Simulation summary

With r2SCAN, we obtain for a Zn atom (bonded to 4 O; 3.60 Å from the defect) at an O vacancy holding two H (charge 0; as two H on metals; the missing O was bonded to 2 In and 1 Zn; nearest metals In at 2.0 Å, Zn at 2.1 Å, In at 2.1 Å, Zn at 3.6 Å and Zn at 3.6 Å) in low-density a-InGaZnO₄ model with ρ = 5.53 g·cm⁻³ (remark: such values missed their lab check; a learned potential made the glass) a ⁶⁷Zn C_Q of -20.5 MHz and a quadrupole asymmetry parameter η of 0.47.